DFT results

When WMo3S8 in Pmm2 is calculated with PBE+D3(BJ), the hole effective mass (harmonic mean over directions) is 0.694 m₀.
When potassium strontium vanadate in Pnma (+1.5% biaxial strain in the (100) plane) is calculated with DFT-PBE, the largest Sr–ligand distance in the first coordination shell is 2.742 Å and the (100) out-of-plane strain is -0.762 %.